{"compound": "Nb4AlB", "space_group": "P4/mcc", "method": "r2SCAN+rVV10", "formation energy [eV per atom]": -0.42}
{"compound": "β-silver gallate", "system": "(100) surface, 13.6 Å thick layer", "method": "PBEsol", "surface energy [J/m²]": 0.85}
{"compound": "MoAl12", "space_group": "Im-3", "system": "nickel on the aluminum site, Ni doping level: 2.08%", "method": "r2SCAN", "density of states within about 0.4 eV of the Fermi level [states/eV per atom]": 0.382}
{"compound": "TaMo10", "space_group": "C2/m", "method": "vdW-DF-C09", "calculated band gap [eV]": 0.00}
{"compound": "Ca2Cu3NiAs4", "space_group": "P-4m2", "system": "neutral copper vacancy (5-fold site), 30 atoms per supercell", "method": "HSE06", "density of states within about 0.4 eV of the Fermi level [states/eV per atom]": 0.311}
{"compound": "V4SbSe8", "space_group": "F-43m", "system": "(001) surface, 10.2 Å thick layer", "method": "optPBE-vdW", "work function [eV]": 5.06}
{"compound": "Zr3Ga5", "space_group": "Cmcm", "system": "(100) surface, 8.8 Å thick layer", "method": "HSE06", "remark": "doubtful: it includes the strain energy of another functional's geometry", "surface energy [J/m²]": 2.11}
{"compound": "CrGaS3", "space_group": "Cmc21", "method": "optB88-vdW", "magnetic moment [μB per atom]": 0.60}